Computed values

At the rev-vdW-DF2 level, the reaction Ru(cyclo[C(C(CH3)2)CHCHC(CH3)CHCH])(tmm)* → Ru(tmm)* + cyclo[C(C(CH3)2)CHCHC(CH3)CHCH]* on Ru(0001) (tmm: trimethylenemethane) (remark: this method missed its lab check) shows an activation barrier from the adsorbed reactant of 0.81 eV.
At the PBE0-D3(BJ)//ωB97X-D3(BJ) level, the gas-phase dissociative electron attachment e⁻ + InMe(SMe) → InMe + SMe⁻ (remark: not checked against measurements) shows a thermochemical threshold energy at 0 K of -0.07 eV.
At the r2SCAN+rVV10 level, polar orthorhombic (Pca21) HfO2 with Eu on 6.25% of the cation sites and compensating vacancies on 1.56% of the O sites (stress-free, one quasi-random Hf30Eu2O63 cell) shows a mean Bader charge of Eu of 2.20 e, a mean Bader charge of Hf of 2.73 e and a mean Bader charge of O of -1.37 e.
According to HSE06, interstitial H in wurtzite GaN in P63mc (charge 0, spin 1/2, about C3v symmetry, nucleus: Ga with 4 N at 1.95 to 1.98 Å and 1 H at 2.05 Å, 2.05 Å from the atom with the most spin, mean of 3 alike) (remark: this charge is never the stable one) has a quadrupole coupling eQVzz/h of ⁶⁹Ga of 5.50 MHz, a field-gradient asymmetry η of 0.49, a net spin on the atom (in its Voronoi cell) of -0.001 electrons, a net s spin on the atom (in its PAW sphere) of -0.005 electrons, a net p spin on the atom (in its PAW sphere) of -0.007 electrons and a net d spin on the atom (in its PAW sphere) of 0.012 electrons.
At the optB88-vdW//rev-vdW-DF2 level, cleavage of iodine from surface-bound SiIN(CH3)2, with SiN(CH3)2 and I both staying adsorbed, on Mo3Si(110) terminated by silicon (remark: the same calculation in rev-vdW-DF2 missed its lab check) shows an activation barrier from the adsorbed reactant of 0.24 eV.
At the HSE06 level, Ga_Al defect near the interface between amorphous Al2O3 and the amorphous InGaZnO4 beneath it (z = 1.8 Å into a-Al2O3 (z = 0 at interface 1), bonding neighbors: 4 O) (remark: one site in one model) shows a net spin moment (charge state 0) of 0.00 μB, a length of the Ga atom's shortest bond, to O (charge state 0) of 1.84 Å and an intrinsic atomic orbital (IAO) charge of the Ga atom (charge state 0) of 1.20 e.
At the transition-state theory on r2SCAN+rVV10 level, the reaction Si-O + HF → Si-F + H-O of one molecule with one Si-O bond in porous carbon-doped oxide (SiCOH) with a methyl-to-silicon ratio of 2:3 (Si27C18O45H54 supercell) (site selected as typical, Si–O distance 1.63 Å, first shell of 3 O and 1 C for the attacked Si and 2 Si for the leaving O, Si–O–Si = 133°) (remark: not checked against measurements; the glass is a bond-switching model; no tunnelling or back reaction) shows a log10 of the prefactor in s⁻¹ (including the zero-point term, 900 °C) of 12.3.
According to optB88-vdW//r2SCAN+rVV10, bis(ethylbenzene)molybdenum adsorbed on clean (111) surface of platinum (in-plane cell area 1.07 nm²) (remark: not checked against measurements; a structure isn't fully relaxed; crowded by its periodic images; its electronic state is in doubt; the adsorbed molecule has a nearly broken bond) has a molecular adsorption energy (negative if bound) of -2.89 eV.